DFT results

Formula, Space group, System, Method, Remark, Result, lab value
AlNZr₂(11-20) surface, R-3m, 8.0 Å thick, r²SCAN+rVV10, -, density of states within about 0.2 eV of the Fermi level 0.510 states/eV per atom, -
PdPtScZr, -, "(110) surface slab, about 9 Å thick, with copper in place of the outermost palladium", LDA, -, calculated band gap 0.00 eV, -
wurtzite MgTe, P6₃mc, "substitutional Fe impurity at the Mg site, site fraction 1/24", PBEsol, -, net spin moment of the cell 4 μB; largest spin moment on one atom 3.257 μB, -
Cu₂Se₂Sr, P-3m1, -, HSE06, -, calculated widest gap near the Fermi level 1.672 eV; calculated gap between filled and empty levels 1.672 eV, -
Al₂Fe₃Ga, P4/mmm, "substitutional Mn impurity at the Fe site (14-fold site), site fraction 1/12", PBEsol, "doubtful: the average over energy may be far from the value at the Fermi level itself, and can even change the other way", spin polarisation near the Fermi level -56.04 %, -
Al₄Ca(100) surface, I4/mmm, 6.4 Å thick, PBEsol+D3, -, density of states within about 0.2 eV of the Fermi level 0.539 states/eV per atom, -
CaPS₃, R-3, "2D sheet, 1L", HSE06+D3, -, calculated band gap 4.01 eV, -
CrF₄Sr, I4/mcm, "neutral F vacancy, 24-atom cell, chemical potentials of the pure elements", PBEsol, -, defect formation energy 5.68 eV, -
Hf₃S₂Se₂Te₂, C2, "2D sheet, 1L", HSE06+D3, -, mean distance to the nearest neighbour 2.633 Å; height between the outermost atoms 3.689 Å; lattice constant a 6.539 Å; lattice constant b 11.30 Å, -
AlCo₃Ge₄Y₂, P-4m2, "substitutional In impurity at the Al site, site fraction 1/4", r²SCAN, "doubtful: the cells may be in different spin or electronic states, so their differences needn't come from the stated change", substitution energy 0.61 eV, -
Cu₂NiTe₄Zn, I-42m, "substitutional Bi impurity at the Te site, site fraction 1/16", r²SCAN, -, lattice constant a 5.896 Å; lattice constant c 11.69 Å; mean distance from the doped site to its 4 nearest neighbours 2.682 Å; change in volume per atom 0.480 %, -
Ga₂Ir₂Ta₂Zr(10-11) surface, R-3m, 3.7 Å thick, HSE06, doubtful: it includes the strain energy of another functional's geometry, surface energy 2.31 J/m2, -
C₇Si₆Sn, R3, -, PET-OMat-S (machine-learned potential), -, energy of formation -0.09 eV/atom, -
hexagonal Si₂W, P6₂22, "substitutional vanadium impurity at the Si site, site fraction 1/18", PBEsol, "doubtful: the moment doesn't fit the electron count, so bands are partly filled on this k-mesh", net spin moment of the cell 0.799 μB; largest spin moment on one atom 0.572 μB, -
hexagonal GeSb₄Te₇, -, "substitutional Mo impurity at the Sb site (site 2 of 2), site fraction 1/12", HSE06, -, calculated widest gap near the Fermi level 0.525 eV; calculated gap between filled and empty levels 0.525 eV; net spin moment of the cell 3 μB; largest spin moment on one atom 2.436 μB, "GeSb4Te7 (amorphous): optical gap 0.5 eV (film, optical transmission)"
Ru₂Si₂Yb, I4/mmm, "neutral Ru vacancy, 25-site supercell", PBEsol, "doubtful: the average over energy may be far from the value at the Fermi level itself, and can even change the other way", density of states within about 0.4 eV of the Fermi level 3.029 states/eV per atom, -